Simulation summary

Within the study of a defect (r²SCAN+rVV10, against HSE06's band edges, with one trapped carrier's self-interaction removed), gallium substituting for germanium (GaGe) in GeS2 (germanium disulfide) (Ibam) is found to have a defect's formation energy in mid-gap, under the growth that favours it of 0.89 eV. RbMgBO3 (P21/c) was studied in r²SCAN+U, scaled to measurement, where its energy of Mn²⁺'s emission from r2SCAN+U equals 1.66 eV. NaGeP (R3m) was studied in HSE06+D3, where its computed least direct gap equals 2.24 eV, its computed band gap with spin-orbit coupling equals 1.00 eV, its density equals 3.40 g/cm³ and its energy above competing phases equals 27 meV/atom. KAl7Si2F30 (R-3m) was studied in HSE06, where its computed least direct gap equals 9.30 eV. Cs12As4Se11 (P1) was studied in HSE06+D3, where its volume equals 39.1 Å³ per atom. Within r2SCAN, a (0001)-oriented Sc4Hf3ZrFe16 surface (R3m) is found to have a surface energy of 2.33 J/m². Ti2Nb2Pt5 (I4mm) was studied in r2SCAN, where its volume equals 15.7 Å³ per atom. BeAl6As4Se4 (F-43m) was studied in G0W0 with spin-orbit coupling, where its computed band gap equals 2.79 eV.